First-principles data

ScNiRh2B2 in Cccm, #66 was studied in optB88-vdW (remark: doubtful: the cell and its end members may not have kept one structure), where its energy relative to the composition-weighted average of ScRh3B2 and ScNi3B2 in their P6/mmm forms equals 3.599 meV/atom.